Calculated properties

BiSc3S2Te4 (space group R3m, no. 160) by HSE06+D3(BJ) -> average volume per atom 26 A^3/atom
Zr3TiCo4Si4 (space group I4mm, no. 107) by SevenNet-0 (machine-learned potential) -> bulk modulus B 156 GPa